Simulation summary

We ran EAM (force field) on Ta5WPt2 (P-4m2) and found that its aggregate shear-wave velocity VS is 1.925 km s⁻¹ and its θD^el is 247.0 K.

When orthorhombic La3Ag3Ga6AlIn2 (F222, orthorhombic) is calculated with r2SCAN meta-GGA, the DOS near EF (about ±0.4 eV) is 0.263 states/eV per atom and the E_mix (ref. LaAgGa2Al and LaAgGa2In, both I-4m2) is 0.325 meV atom⁻¹.